Calculated properties

Crystal & Symmetry & Theory & Remark & Result \\
\hline
hexagonal SrLa2Cu6 & P6/mmm & r2SCAN & - & elastic tensor component C11 97.3 GPa; elastic tensor component C12 69.9 GPa; elastic tensor component C13 46.6 GPa; elastic tensor component C33 73.4 GPa; elastic tensor component C44 17.2 GPa \\
Pt4Ge3Si & Pm & r2SCAN & - & elastic tensor component C11 242 GPa; elastic tensor component C12 134 GPa; elastic tensor component C13 122 GPa; elastic tensor component C22 222 GPa; elastic tensor component C23 128 GPa; elastic tensor component C33 241 GPa \\
monoclinic La4AsPSe2 & P2/m & r2SCAN+rVV10 & - & elastic tensor component C46 23.9 GPa \\
tetragonal PtAg5 & P4/mmm & r2SCAN & - & elastic tensor component C11 190 GPa; elastic tensor component C12 73.9 GPa; elastic tensor component C13 107 GPa; elastic tensor component C33 146 GPa; elastic tensor component C44 49.4 GPa; elastic tensor component C66 18.6 GPa \\
monoclinic Cs5RbI6 & C2/m & r2SCAN+rVV10 & - & elastic tensor component C46 5.7 GPa \\
triclinic C4H8CoO7 & P-1 & r2SCAN+U+rVV10 & - & elastic tensor component C24 -13.9 GPa; elastic tensor component C25 3.3 GPa; elastic tensor component C26 2.9 GPa; elastic tensor component C34 -23.0 GPa; elastic tensor component C35 7.4 GPa; elastic tensor component C36 -2.8 GPa \\
triclinic C14H18F6N2O2 & P-1 & r2SCAN+rVV10 & - & elastic tensor component C24 -2.4 GPa; elastic tensor component C25 -2.5 GPa; elastic tensor component C26 1.4 GPa; elastic tensor component C34 -3.0 GPa; elastic tensor component C35 -5.0 GPa; elastic tensor component C36 4.3 GPa \\
Eu3Ga8 & Immm & r2SCAN & - & elastic tensor component C11 119 GPa; elastic tensor component C12 36.1 GPa; elastic tensor component C13 36.4 GPa; elastic tensor component C22 64.9 GPa; elastic tensor component C23 35.4 GPa; elastic tensor component C33 129 GPa \\
tetragonal ZrTaSb & I4/mmm & r2SCAN & - & elastic tensor component C11 165 GPa; elastic tensor component C12 139 GPa; elastic tensor component C13 98.2 GPa; elastic tensor component C33 274 GPa; elastic tensor component C44 41.1 GPa; elastic tensor component C66 133 GPa \\
ZnRhSnS4 & Imma & r2SCAN & - & elastic tensor component C44 43.2 GPa; elastic tensor component C55 45.9 GPa; elastic tensor component C66 16.3 GPa \\
tetragonal Zr5CoRu4 & P4/mmm & r2SCAN & - & elastic tensor component C11 336 GPa; elastic tensor component C12 99.7 GPa; elastic tensor component C13 107 GPa; elastic tensor component C33 301 GPa; elastic tensor component C44 69.2 GPa; elastic tensor component C66 66.6 GPa \\
ScVAs & Pnma & r2SCAN & - & elastic tensor component C11 218 GPa; elastic tensor component C12 87.9 GPa; elastic tensor component C13 60.3 GPa; elastic tensor component C22 155 GPa; elastic tensor component C23 70.0 GPa; elastic tensor component C33 251 GPa \\
MnVO(PO4) & P-1 & r2SCAN+U & - & elastic tensor component C44 48.6 GPa; elastic tensor component C55 53.2 GPa; elastic tensor component C66 53.7 GPa; elastic tensor component C14 9.2 GPa; elastic tensor component C15 -3.7 GPa; elastic tensor component C16 27.6 GPa \\
monoclinic La2Cl5 & P2_1/m & r2SCAN+rVV10 & - & elastic tensor component C46 -3.3 GPa \\
orthorhombic Mg2VO3 & Immm & r2SCAN+U & - & elastic tensor component C44 116 GPa; elastic tensor component C55 139 GPa; elastic tensor component C66 120 GPa \\
tetragonal YNb2Pd9 & I4/mmm & r2SCAN & - & elastic tensor component C11 245 GPa; elastic tensor component C12 152 GPa; elastic tensor component C13 139 GPa; elastic tensor component C33 250 GPa; elastic tensor component C44 89.3 GPa; elastic tensor component C66 108 GPa \\
tetragonal Ag4TeO5 & I4/m & r2SCAN & - & elastic tensor component C11 116 GPa; elastic tensor component C12 58.5 GPa; elastic tensor component C13 76.5 GPa; elastic tensor component C33 231 GPa; elastic tensor component C44 29.0 GPa; elastic tensor component C66 31.8 GPa \\
tetragonal Mn2FeZnN & P4/mmm & r2SCAN & - & elastic tensor component C11 246 GPa; elastic tensor component C12 64.9 GPa; elastic tensor component C13 95.2 GPa; elastic tensor component C33 315 GPa; elastic tensor component C44 76.2 GPa; elastic tensor component C66 66.6 GPa \\
tetragonal TmRu2Si2 & I4/mmm & r2SCAN & - & elastic tensor component C11 291 GPa; elastic tensor component C12 132 GPa; elastic tensor component C13 108 GPa; elastic tensor component C33 253 GPa; elastic tensor component C44 72.7 GPa; elastic tensor component C66 127 GPa \\
SnF2 & Cc & r2SCAN+rVV10 & elastically unstable & elastic tensor component C44 6.0 GPa; elastic tensor component C55 8.6 GPa; elastic tensor component C66 3.9 GPa; elastic tensor component C15 1.4 GPa; elastic tensor component C25 0.9 GPa; elastic tensor component C35 5.0 GPa \\
cubic Ca3Co4Sn13 & Pm-3n & r2SCAN & - & elastic tensor component C11 129 GPa; elastic tensor component C12 49.8 GPa; elastic tensor component C44 22.8 GPa \\
orthorhombic Nb2Ni3Se8 & Pbam & r2SCAN & - & elastic tensor component C44 16.5 GPa; elastic tensor component C55 19.8 GPa; elastic tensor component C66 31.0 GPa \\
orthorhombic BaCuScTe3 & Cmcm & r2SCAN+rVV10 & - & elastic tensor component C11 91.8 GPa; elastic tensor component C12 32.6 GPa; elastic tensor component C13 19.6 GPa; elastic tensor component C22 63.5 GPa; elastic tensor component C23 27.8 GPa; elastic tensor component C33 94.5 GPa \\
Ag2(NH3)(N5)2 & P21/c & r2SCAN & - & elastic tensor component C46 -0.4 GPa \\